DFT results

At the r²SCAN+D3(BJ)-ATM+SOC level, Ta₄TiWMo₁₀ (Cmmm) (remark: doubtful: it includes the strain energy of another functional's geometry) shows a Ta₂TiMo₅–Ta₂WMo₅ mixing energy (I4/mmm endmembers as reference) of -5.952 meV per atom.